At the r²SCAN level, a He$_{i}$ center in La$_{2}$C$_{2}$S (space group C2/c, No. 15) shows a binding energy of one added He atom of -1.23 eV, a volume that one added He atom takes up of 6.0 Å³ and a change of the cell's net moment with one He atom added of 0.00 μB.

According to r²SCAN, a He$_{i}$ center in zirconium lead oxide (Zr$_{3}$PbO) (space group Cmcm, No. 63) has a binding energy of one added He atom of -2.62 eV, a volume that one added He atom takes up of 8.8 Å³ and a change of the cell's net moment with one He atom added of 0.00 μB.

According to r²SCAN, a He$_{i}$ center in Fe$_{2}$GeSi (space group P4/mmm, No. 123) has a binding energy of one added He atom of -5.38 eV, a volume that one added He atom takes up of 28.4 Å³ and a change of the cell's net moment with one He atom added of 2.7 μB.

At the r²SCAN level, a He$_{i}$ center in Zr$_{4}$SiC$_{3}$ (space group P6$_{3}$/mmc, No. 194) (remark: with the framework broken) shows a binding energy of one added He atom of -1.88 eV.

At the r²SCAN level, a He$_{i}$ center in nickel platinum silicide (Ni$_{7}$PtSi$_{8}$) (space group P$\bar{1}$, No. 2) shows a binding energy of one added He atom of -3.47 eV, a volume that one added He atom takes up of 6.7 Å³ and a change of the cell's net moment with one He atom added of 0.00 μB.

According to r²SCAN, a He$_{i}$ center in chromium(III) phosphide (space group Pnma, No. 62) has a binding energy of one added He atom of -3.03 eV, a volume that one added He atom takes up of 11.4 Å³ and a change of the cell's net moment with one He atom added of 0.05 μB.

At the r²SCAN level, interstitial He in Hf3Zn3N (space group Fd-3m) shows a binding energy of one added He atom of -3.02 eV, a volume that one added He atom takes up of 8.5 Å³ and a change of the cell's net moment with one He atom added of 0.00 μB.

At the r²SCAN level, interstitial He in Rh2SnGe (space group P21/c) shows a binding energy of one added He atom of -2.44 eV, a volume that one added He atom takes up of 6.7 Å³ and a change of the cell's net moment with one He atom added of 0.00 μB.

At the r²SCAN level, a He$_{i}$ center in hafnium zirconium iridium nitride (Hf$_{2}$ZrIrN) (space group Cmcm, No. 63) (remark: in a cell of 20 atoms) shows a binding energy of one added He atom of -2.82 eV and a volume that one added He atom takes up of 4.9 Å³.

At the r²SCAN level, a He$_{i}$ center in scandium niobium phosphide (ScNbP) (space group Pnma, No. 62) (remark: in a cell of 24 atoms) shows a binding energy of one added He atom of -2.24 eV and a volume that one added He atom takes up of 4.0 Å³.

According to r²SCAN, a He$_{i}$ center in MnIr$_{8}$ intermetallic (space group I4/mmm, No. 139) has a binding energy of one added He atom of -5.42 eV, a volume that one added He atom takes up of 7.0 Å³ and a change of the cell's net moment with one He atom added of 0.28 μB.

According to r²SCAN, a He$_{i}$ center in hafnium titanium nitride (Hf$_{12}$TiN$_{7}$) (space group R$\bar{3}$, No. 148) has a binding energy of one added He atom of -2.92 eV, a volume that one added He atom takes up of 5.0 Å³ and a change of the cell's net moment with one He atom added of 0.00 μB.

According to r²SCAN, a He$_{i}$ center in rocksalt chromium(III) nitride (space group Fm$\bar{3}$m, No. 225) has a binding energy of one added He atom of -5.27 eV, a volume that one added He atom takes up of 6.7 Å³ and a change of the cell's net moment with one He atom added of 0.00 μB.

At the r²SCAN level, a He$_{i}$ center in zirconium aluminum carbide (Zr$_{3}$Al$_{3}$C) (space group Fd$\bar{3}$m, No. 227) shows a binding energy of one added He atom of -2.19 eV, a volume that one added He atom takes up of 0.1 Å³ and a change of the cell's net moment with one He atom added of 0.00 μB.

At the r²SCAN level, a He$_{i}$ center in yttrium zirconium nitride (YZr$_{3}$N$_{4}$) (space group Pm$\bar{3}$m, No. 221) shows a binding energy of one added He atom of -3.64 eV, a volume that one added He atom takes up of 6.2 Å³ and a change of the cell's net moment with one He atom added of 0.00 μB.

According to r²SCAN, a He$_{i}$ center in barium niobium oxide (Ba$_{4}$Nb$_{14}$O$_{23}$) (space group Cmmm, No. 65) has a binding energy of one added He atom of -1.25 eV, a volume that one added He atom takes up of 4.0 Å³ and a change of the cell's net moment with one He atom added of 0.00 μB.